gaseous MnO3Cl⁻, doublet, anion of: chlorotrioxomanganese; ωB97X-D3(BJ); largest O-Mn-O angle 118 degrees